Calculated properties

Compound & Space group & System & Method & Remark & Result \\
\hline
LaVOSe2 & C2/m & - & r²SCAN & - & magnitude of the O quadrupole coupling constant 1.29 MHz; highest nuclear quadrupole resonance frequency of oxygen 0.366 MHz \\
Cu$_2$CdSnSe$_2$S$_2$ & Fmm2 & - & GW (G0W0@HSE06) & - & calculated smallest direct band-gap energy E$_g$,dir 1.12 eV; calculated energy gap including spin-orbit interaction 1.11 eV; calculated minimum direct band gap with spin-orbit coupling 1.11 eV \\
Sc$_3$FeRu$_2$ & P4/mmm & - & r2SCAN with spin–orbit coupling & - & MAE density -0.60 MJ/m³; magnetic anisotropy energy (MAE) -0.37 meV per magnetic atom \\
Fe$_2$Pt$_9$Au & P4/mmm & - & r2SCAN with spin–orbit coupling & - & orbital moment of Fe for c-axis magnetisation 0.078 Bohr magnetons; orbital moment of Au for c-axis magnetisation 0.005 Bohr magnetons; μ$_{orb}$ of Fe (spins ∥ [110]) 0.074 Bohr magnetons; μ$_{orb}$ of Au (spins ∥ [110]) -0.001 Bohr magnetons \\
Sr$_2$AuIn$_6$ & P$\bar{3}$m1 & 197Au Mössbauer spectrum & r²SCAN & - & quadrupole splitting ΔE$_Q$ of Au -0.38 mm/s; electric field gradient V$_{zz}$ at Au -3.61 ×10²¹ V/m²; asymmetry parameter of the electric field gradient at Au 0.00 \\
CrSnO$_4$ & C2/m & - & r2SCAN+U shifted to the HSE06 gap & - & absorption coefficient at 589 nm from direct transitions 11 per μm \\
Ba$_2$AuZn$_3$Sn$_4$ & P$\bar{4}$m2 & - & r²SCAN & - & electric field gradient V$_{zz}$ at Au -7.66 ×10²¹ V/m²; asymmetry parameter of the electric field gradient at Au 0.00 \\
Cs$_2$Ce$_2$ScS$_6$ & C2/m & - & HSE06 & - & calculated band gap 1.5 eV \\
BiAsS$_3$ & Pnma & - & r2SCAN with spin–orbit coupling & The undoped crystal's own electrons and holes change the coefficient by 10 μV/K or more up to 10¹⁹ per cm³ at 900 K, and the second set's often at heavier doping and lower temperature too. Those values hang on the gap, and on giving electrons and holes the same relaxation time. r2SCAN usually makes a gap too narrow. HSE06 gives these bands a gap of 1.29 eV & intrinsic S$_{aa}$(900 K) -108 uV/K \\
VIr$_2$Pt & P4/mmm & 193Ir Mössbauer spectrum & r²SCAN & - & quadrupole splitting ΔE$_Q$ of Ir 0.80 mm/s; electric field gradient V$_{zz}$ at Ir 5.11 ×10²¹ V/m²; asymmetry parameter of the electric field gradient at Ir 0.31 \\
Cmcm TlI(010) on F-43m ZnS(110) & - & - & r2SCAN+rVV10 with HSE06 band edges & this method missed its lab check & ΔE$_c$ (film relative to the substrate) -0.74 eV \\
cadmium(II) oxalate & P2$_1$/c & T/K = 300 & r²SCAN & - & lattice thermal conductivity along the c axis 3.9 W/(m·K) \\
Au$_2$ZrGa & I4/mmm & - & r²SCAN & - & electric field gradient V$_{zz}$ at Au -1.27 ×10²¹ V/m²; asymmetry parameter of the electric field gradient at Au 0.00; magnitude of the Au quadrupole coupling constant 16.8 MHz; highest nuclear quadrupole resonance frequency of gold 8.41 MHz \\
Fe$_2$PtAu & Pmmm & - & r2SCAN with spin–orbit coupling & - & m$_{orb}$(Fe) for M ∥ b 0.066 Bohr magnetons; m$_{orb}$(Pt) for M ∥ b 0.086 Bohr magnetons; orbital moment of Fe for c-axis magnetisation 0.058 Bohr magnetons; orbital moment of Pt for c-axis magnetisation 0.083 Bohr magnetons \\
Fm-3m YP(100) on I23 Bi12GeO20(110) & - & - & r2SCAN+rVV10 with HSE06 band edges & this method failed a lab check: a barrier's change between two metals on one substrate & electron barrier height 0.71 eV \\
AlGaAs$_2$(001) [zincblende (100)]/ZnSnAs$_2$(100) heterojunction, lattice match 4 & - & - & r2SCAN+rVV10 with HSE06 band edges & not checked against measurements & ΔE$_v$ (film relative to the substrate) -0.41 eV; ΔE$_c$ (film relative to the substrate) 0.70 eV \\